r2SCAN+U+rVV10 run on monoclinic titanous chloride (space group C2/c) finished: mean Bader charge (Ti) = 1.92 e, mean Bader charge (Cl) = -0.64 e